Simulation summary

With r2SCAN+rVV10, we obtain for tetragonal (P4mm) PbTiO3(001) sandwiched between SrO-terminated SrRuO3(001) electrodes under short-circuit conditions (17 cation planes thick, ending in TiO2, cubic perovskite SrRuO3 strained to fit the film, abrupt single-domain model, with Nb in place of all the outermost cations at its top interface, polarized away from the top interface, reached by spontaneous reversal from the opposite polarity, at the interface that the polarization points toward) (remark: not checked against measurements; the film reconstructed here) an areal density of Ti(film)–O(electrode) contacts of 6.6 per nm², a shortest distance from a film titanium atom to an electrode oxygen atom of 1.80 Å, a ⟨d⟩ of Ti(film)–O(electrode) contacts of 1.80 Å, an areal density of O(film)–Sr(electrode) contacts of 26.6 per nm², a shortest distance from a film oxygen atom to an electrode strontium atom of 3.00 Å and a ⟨d⟩ of O(film)–Sr(electrode) contacts of 3.00 Å.